crystal; space group; functional; remark; excess enthalpy over a mechanical mixture of R-3m Ca3P2O8 and R-3m Ca3As2O8 [meV atom⁻¹]
Ca3AsPO8; No. 160; PBE+D3(BJ); doubtful: the cell and its end members may not have kept one structure; 11.63